rhombohedral AuCdNiSr (R3m), (11-20) plane strained biaxially by +4.5% by LDA -> density of states within about 0.2 eV of the Fermi level 0.474 states/eV per atom, mean Fermi velocity 5.198 10⁵ m/s, mean in-plane stress, positive in tension 3.453 GPa
NbVCN (P-6m2) by PBEsol -> density of states within about 0.2 eV of the Fermi level 0.603 states/eV per atom, spin polarisation near the Fermi level 15.03 %, shear modulus (Hill average) 193.2 GPa, Young's modulus (Hill average) 479.6 GPa, elastic constant C11 514.2 GPa, elastic constant C12 135.2 GPa
monoclinic Nb5Ta (C2/m) by LDA -> density of states within about 0.2 eV of the Fermi level 1.498 states/eV per atom
Sc2SeO (R-3m) by WC -> density of states within about 0.2 eV of the Fermi level 0.209 states/eV per atom, mean Fermi velocity 2.631 10⁵ m/s
rhombohedral Hf3Sb2 (R-3m) by PBEsol -> density of states within about 0.2 eV of the Fermi level 0.713 states/eV per atom
tetragonal Fe5W3 (P4/mmm), 4.5 GPa by LDA (VWN) -> density of states within about 0.2 eV of the Fermi level 0.884 states/eV per atom, spin polarisation near the Fermi level 2.34 %, largest spin moment on one atom 1.954 μB
orthorhombic IrRu2W (Cmcm) by r2SCAN+SOC -> density of states within about 0.2 eV of the Fermi level 0.603 states/eV per atom
LaRhPt (Imma) by r2SCAN+SOC -> density of states within about 0.2 eV of the Fermi level 0.616 states/eV per atom
tetragonal BaCdTe2 (I-4m2), lattice fixed to that of BaCuTe2 by WC -> density of states within about 0.2 eV of the Fermi level 0.172 states/eV per atom, mean Fermi velocity 5.320 10⁵ m/s
hexagonal In5Sr (P6/mmm), [11-20]–[0001] shear strain: +2.25% by r2SCAN -> density of states within about 0.2 eV of the Fermi level 0.469 states/eV per atom, energy relative to the unstrained cell 0.826 meV/atom, shear stress 0.414 GPa
tetragonal NbRu3TaZr (P4mm) by OFR2 -> density of states within about 0.2 eV of the Fermi level 0.933 states/eV per atom
trigonal GeLu3S2 (P-3m1) by LDA -> density of states within about 0.2 eV of the Fermi level 0.294 states/eV per atom
Ta2Ti2VN5 (P-6m2) by LDA -> density of states within about 0.2 eV of the Fermi level 0.525 states/eV per atom
Zr2MgIn (Pmmm), on the lattice of Zr2ZnIn by LAK -> density of states within about 0.2 eV of the Fermi level 0.697 states/eV per atom, mean Fermi velocity 3.201 10⁵ m/s
trigonal Pd2Pt3 (P-3m1), lattice fixed to that of Pt3Au2 by HSE06 -> density of states within about 0.2 eV of the Fermi level 1.284 states/eV per atom
Hf2ZrCuN (P4/mmm) by PBEsol -> density of states within about 0.2 eV of the Fermi level 0.465 states/eV per atom, shear modulus (Hill average) 92.84 GPa, Young's modulus (Hill average) 235.1 GPa, elastic constant C11 345.3 GPa, elastic constant C12 85.25 GPa, elastic constant C13 75.55 GPa
trigonal PtSSnTe3 (P3m1) by rev-vdW-DF2 -> density of states within about 0.2 eV of the Fermi level 0.480 states/eV per atom
monoclinic HfNb4 (C2/m) by optB86b-vdW -> density of states within about 0.2 eV of the Fermi level 1.473 states/eV per atom
tetragonal NiRhZn2 (P4/mmm) by r2SCAN -> density of states within about 0.2 eV of the Fermi level 0.340 states/eV per atom, mean Fermi velocity 5.438 10⁵ m/s
cubic CuHf2Ru (Fm-3m) by optB88-vdW -> density of states within about 0.2 eV of the Fermi level 0.759 states/eV per atom, mean Fermi velocity 3.757 10⁵ m/s
tetragonal HfSb2 (hafnium diantimonide) (I4/mcm) by r2SCAN -> density of states within about 0.2 eV of the Fermi level 0.213 states/eV per atom, Drude plasma energy (mean over directions) 1.521 eV, Drude plasma energy (in the basal plane) 1.522 eV, resistivity times mean free path, ρλ (mean over directions) 87.47 10⁻¹⁶ Ω m², resistivity times mean free path, ρλ (in the basal plane) 86.91 10⁻¹⁶ Ω m²
tetragonal Pd5Se2Sn (I4/mmm), (001) plane strained biaxially by -3% by GAM -> density of states within about 0.2 eV of the Fermi level 0.341 states/eV per atom
orthorhombic Al5Cu3 (Pmm2) by LDA -> density of states within about 0.2 eV of the Fermi level 0.330 states/eV per atom
tetragonal Cu2LaNbTa (I-4m2), lattice fixed to that of LaTaNbIr2 by SCAN -> density of states within about 0.2 eV of the Fermi level 1.287 states/eV per atom